Crystal, Case, Functional, Remark, Result
an O vacancy with added N near the interface of amorphous SiO2 on amorphous InGaZnO4 (model 2), 0.5 Å into the amorphous InGaZnO4 from interface 2, HSE06, one site in one model; includes a wider rearrangement of the stack; this method missed its lab check, defect level (+2/-1) above E_V of a-InGaZnO4 1.55 eV
an O vacancy with added H near the interface of amorphous Al2O3 on amorphous InGaZnO4, 1.2 Å into the amorphous Al2O3 from interface 1, HSE06, one site in one model; one charge is only metastable; the glass itself may hold the carrier; the passivant doesn't stay bonded at the defect; includes a wider rearrangement of the stack; this method missed its lab check, defect level (+3/+1) above E_V of a-InGaZnO4 3.09 eV